First-principles data

1. amorphous SiO2 with 1.4 free OH per nm², etch step (*O)3Si(OH) + HF(g) → (*O)2SiF(OH) + *OH (HF breaking the Si-O back bond), at the Si that starts bonded to O at 1.62, O at 1.63, O at 1.65 and O at 1.66 Å, whose 1.66 Å bond breaks, 1.45 nm² cell: rev-vdW-DF2//r²SCAN+rVV10 (remark: r2SCAN+rVV10 missed its lab check on barriers; one patch of a glass that a learned potential made; one site of one small amorphous model; the surface is metastable, as it has a lower form) ΔE‡ relative to the adsorbed reactants 0.70 eV, ETS (relative to separated reactants) 0.33 eV, reverse activation barrier 2.00 eV
2. H-passivated Si(111) with a single H on every outermost Si atom, reaction Si-H* + GaMe3 → Si-GaMe2* + CH4 (ligand exchange on a hydrogen-ended surface), lateral cell size 1.15 nm²: RPBE//r²SCAN+rVV10 (remark: not checked against measurements) barrier height ΔE‡ referenced to the adsorbed reactant state 1.40 eV, energy of the transition state with respect to the infinitely separated reactants 1.59 eV, reverse energy barrier from the product state before desorption 1.96 eV, effective activation barrier E_eff (maximum height of any state above any preceding state, desorption included) 1.59 eV